1. In–O bond cleavage in the indium silicate cluster model In(OH)2(H2O)–OSi(OH)3 by aqueous H2O2 with the reagent's O–O bond left intact, 3 additional explicit water molecules, 1 M etchant, pathway in which the metal first binds the incoming group: r2SCAN-D4/SMD//B3LYP-D4 (remark: this method missed its lab check; the change with temperature is unreliable; a structure keeps a stray imaginary mode; the metal has fewer neighbors than in many solids, so may react far more easily than its film; the metal may hold too few waters; ωB97M-V's barriers on metals are below measured ones; forms with a further bridge, which can be much lower, were left out) log10 of the Eyring rate per bond in s⁻¹ (80 °C, 1 mol/L of etchant) 6.9
2. diamond cubic Si [Fd-3m], Bi on Si's site next to interstitial Si, net spin 1 μB at charge +2 and 0 μB at charge +1, in a metastable form at charge +1: DD-r2SCAN (remark: one charge is never the lowest (negative U); it has rearranged away from the named sites; the pair isn't bound at some charges; such barriers missed their lab check, and real ones can be far lower) Marcus capture barrier (electron capture at charge +2) 0.26 eV, Marcus capture barrier (hole capture at charge +1) 0.03 eV
3. an O vacancy with added NH near the interface of amorphous Al2O3 on amorphous InGaZnO4, 0.4 Å into the amorphous Al2O3 from interface 2: HISS (remark: one site in one model; includes a wider rearrangement of the stack; a lower state of another sort isn't counted; an unsure charge correction; a lower structure may be missing; the passivant doesn't stay bonded at the defect; not checked against measurements) binding energy (positive if bound) relative to a free NH radical (Fermi level at the VBM of amorphous InGaZnO4) 11.07 eV, binding energy (positive if bound) relative to a free NH radical (Fermi level at mid-gap of amorphous InGaZnO4) 4.38 eV
4. gaseous dmap, name: 1-dimethylamino-2-propoxyl radical: ωB97M-V//ωB97X-D3(BJ) (remark: not checked against measurements) adiabatic ionization energy (the cation is rearranged) 4.30 eV